First-principles data

We ran r2SCAN+U on NiTi$_2$O$_2$(PO$_4$)$_2$ [P2$_1$/c] and found that its convex hull distance ΔE$_{hull}$ is 0.0 meV atom⁻¹ and its density ρ is 3.62 g cm⁻³.
We ran r2SCAN on PaPSe [I4/mmm] and found that its Pa 6d projected DOS at the Fermi level (states/eV per Pa atom) is 0.27, its Pa 5f projected DOS at the Fermi level (states/eV per Pa atom) is 1.59, its P 3p projected DOS at the Fermi level (states/eV per P atom) is 0.12 and its Se 4p projected DOS at the Fermi level (states/eV per Se atom) is 0.034.